Simulation summary

formula, space group, system, method, remark, result
Ta-Ni compound Ta₇Ni, "I4/mmm, #139", -, DFT (LDA), -, density of states within about 0.2 eV of the Fermi energy 0.737 states/eV per atom
V₂MoCrN₄ (vanadium molybdenum chromium nitride), "P6̄m2, #187", on the lattice of Ta2MoCrN4, TM, -, density of states within about 0.2 eV of the Fermi energy 0.570 states/eV per atom
SrC₆ (strontium carbide), "Pm3̄m, #221", on the lattice of SrB6, MS2, -, density of states within about 0.2 eV of the Fermi energy 0.351 states/eV per atom
Ti3PtAu2, P4/mmm, on the lattice of Sc3PtAu2, DFT-HSE06, -, density of states within about 0.2 eV of the Fermi energy 1.012 states/eV per atom
Ta5WCo4, P4/mmm, on the lattice of Ta5WMo4, HISS, -, density of states within about 0.2 eV of the Fermi energy 0.299 states/eV per atom; spin polarization near E_F 57.28 %; maximum spin magnetic moment on a single atom 1.959 Bohr magnetons
TiPdGe, P-62m, +2% uniaxial strain along [1-100], DFT-HSE06, -, density of states within about 0.2 eV of the Fermi energy 0.198 states/eV per atom; total energy per atom referenced to zero strain 3.146 meV per atom; uniaxial stress (tension positive) 3.199 GPa
La₄SnPbGe₄ (lanthanum tin lead germanide), "P4/m, #83", -, DFT-r2SCAN, -, density of states within about 0.2 eV of the Fermi energy 0.435 states/eV per atom
W-Pt-Ni compound WPt₂Ni₂, "C2/m, #12", -, OFR2, -, density of states within about 0.2 eV of the Fermi energy 0.790 states/eV per atom
Ca-Al-In compound Ca₃Al₂In₄, "C2/m, #12", -, AM05, -, density of states within about 0.2 eV of the Fermi energy 0.447 states/eV per atom
B2Al3N3P2, R3m, -, MS0, -, density of states within about 0.2 eV of the Fermi energy 0.088 states/eV per atom
L12 AlPt₃, -, -, GW (G0W0 from PBEsol), -, density of states within about 0.2 eV of the Fermi energy 0.541 states/eV per atom; mean magnitude of the group velocity on the Fermi surface 3.920 10⁵ m/s
ordered HgSe₀.₂₅S₀.₇₅, "Cmmm, #65", on the lattice of Pb4SeS3, vdW-DF-cx, -, density of states within about 0.2 eV of the Fermi energy 0.626 states/eV per atom
Hf4InC2Sb, P-6m2, -, DFT (LDA), -, density of states within about 0.2 eV of the Fermi energy 0.331 states/eV per atom
ordered CoGa₀.₇₅Al₀.₂₅, "R3̄m, #166", -, DFT-PBEsol, -, density of states within about 0.2 eV of the Fermi energy 0.646 states/eV per atom; Hill shear modulus 87.50 GPa; Hill Young's modulus E_H 229.1 GPa; second-order elastic constant C11 347.8 GPa; second-order elastic constant C12 140.6 GPa; second-order elastic constant C13 111.4 GPa
WCu3, Fm-3m, -2.4% biaxial strain in the (001) plane, DFT-PBEsol, "doubtful: the average over energy may be far from the value at the Fermi level itself, and can even change the other way", density of states within about 0.2 eV of the Fermi energy 0.573 states/eV per atom
Co3AgCu4, Pmm2, on the lattice of Pt3AgCu4, DFT (LDA), -, density of states within about 0.2 eV of the Fermi energy 0.947 states/eV per atom; spin polarization near E_F -61.24 %; maximum spin magnetic moment on a single atom 1.601 Bohr magnetons
Fe-Ag-Al-Ga compound FeAg₂Al₃Ga₃, "P6̄2m, #189", -, DFT-r2SCAN, -, density of states within about 0.2 eV of the Fermi energy 0.570 states/eV per atom
Ir₄Mg₃Si (iridium magnesium silicide), "I4/mmm, #139", on the lattice of Ir4Zn3Si, DFT-r2SCAN, -, density of states within about 0.2 eV of the Fermi energy 0.264 states/eV per atom; Hill shear modulus 128.7 GPa; Hill Young's modulus E_H 328.3 GPa; second-order elastic constant C11 431.0 GPa; second-order elastic constant C12 153.7 GPa; second-order elastic constant C13 162.6 GPa
Ta-Co-Au compound TaCo₄Au, "F4̄3m, #216", no spin, DFT-HSE06, -, density of states within about 0.2 eV of the Fermi energy 0.970 states/eV per atom
Rh-Cu compound RhCu₇, "P6̄m2, #187", at 2.5 GPa, DFT-r2SCAN, -, density of states within about 0.2 eV of the Fermi energy 0.369 states/eV per atom
Pd5PbSb, P4/mmm, -, DFT-r2SCAN, -, density of states within about 0.2 eV of the Fermi energy 0.445 states/eV per atom
UIr₃B₂ (uranium iridium boride), "P6/mmm, #191", +1.5% uniaxial strain along [0001], DFT-PBEsol, -, density of states within about 0.2 eV of the Fermi energy 1.157 states/eV per atom; spin polarization near E_F 75.44 %; maximum spin magnetic moment on a single atom 1.767 Bohr magnetons; total energy per atom referenced to zero strain 1.889 meV per atom; uniaxial stress (tension positive) 3.432 GPa
Au-Ni compound Au₇Ni₂, "P3̄1m, #162", -, OFR2, -, density of states within about 0.2 eV of the Fermi energy 0.627 states/eV per atom
orthorhombic PdSn, -, "+1.6% uniaxial strain along [010], other dimensions held", WC, -, density of states within about 0.2 eV of the Fermi energy 0.261 states/eV per atom
Pu2Rh2In, P4/mbm, +1.6% uniaxial strain along [100], DFT-PBEsol, -, density of states within about 0.2 eV of the Fermi energy 2.723 states/eV per atom; spin polarization near E_F 82.42 %; maximum spin magnetic moment on a single atom 4.564 Bohr magnetons; total energy per atom referenced to zero strain 1.111 meV per atom; uniaxial stress (tension positive) 1.103 GPa
Zr₃N (zirconium nitride), "P6₃22, #182", -, DFT-r2SCAN, "doubtful: the average over energy may be far from the value at the Fermi level itself, and can even change the other way", density of states within about 0.2 eV of the Fermi energy 0.525 states/eV per atom
Au-Ag-Bi compound Au₄Ag₂Bi₃, "C2/m, #12", on the lattice of Au4Ag2In3, vdW-DF-cx, doubtful: it relaxed to a cell whose proportions differ from the given one's by over 8%, density of states within about 0.2 eV of the Fermi energy 0.397 states/eV per atom
Nb₂MoGe₂ (niobium molybdenum germanide), "P4/mbm, #127", -, DFT-r2SCAN, -, density of states within about 0.2 eV of the Fermi energy 0.583 states/eV per atom; Hill shear modulus 104.1 GPa; Hill Young's modulus E_H 265.7 GPa; second-order elastic constant C11 329.4 GPa; second-order elastic constant C12 148.8 GPa; second-order elastic constant C13 139.1 GPa
MnIrP, P-62m, -, rMS-RPBEl, -, density of states within about 0.2 eV of the Fermi energy 0.496 states/eV per atom; spin polarization near E_F -35.91 %; maximum spin magnetic moment on a single atom 3.511 Bohr magnetons
Sr-Zn-Ga-Sn compound Sr₂Zn₄Ga₃Sn, "P4̄m2, #115", "+2.4% biaxial strain in the (110) plane, other dimensions held", DFT-r2SCAN, -, density of states within about 0.2 eV of the Fermi energy 0.352 states/eV per atom; total energy per atom referenced to zero strain 9.118 meV per atom; ⟨σ_∥⟩ (tension positive) 2.896 GPa
Sc-Rh-Pd compound Sc₅RhPd₄, "P4/mmm, #123", +1% biaxial strain in the (100) plane, DFT-r2SCAN, -, density of states within about 0.2 eV of the Fermi energy 0.571 states/eV per atom; ⟨σ_∥⟩ (tension positive) 1.927 GPa
V₂Se (vanadium selenide), "P4/nmm, #129", +2.4% uniaxial strain along [001], HSE06+D3(BJ), -, density of states within about 0.2 eV of the Fermi energy 0.473 states/eV per atom